Calculations on Hf₂Ta₃Si₄ (#14) with r²SCAN yield a bulk elastic modulus of 195 GPa.
With r²SCAN, we obtain for MgCdSeS (#29) a shear modulus μ of 18 GPa and a Young's modulus of 47 GPa.
With r²SCAN, we obtain for Ni₄Ge₃Si (#11) a volume of 12.9 Å^3/atom.
Calculations on Ag2B2SeS3 (C2) with r²SCAN yield a calculated E_g of 2.18 eV.
With the study of adsorption in HSE06 (starting from r²SCAN+rVV10's structures), we obtain for the (001) surface of Bi2OSe2 (P4/nmm) a HSE06-calculated hydrogen adsorption energy ΔE_H of 1.25 eV.
Calculations on TeSe₄ (#9) with r²SCAN+D4 yield a net magnetic moment μ of 0.00 Bohr magnetons per atom.
With an optimally tuned hybrid with spin-orbit coupling, we obtain for SrAl₂S₄ (#66) a calculated E_g of 6.01 eV.
Calculations on Ge₂Te₃ (#163) with r²SCAN+rVV10 yield a bulk elastic modulus of 17 GPa.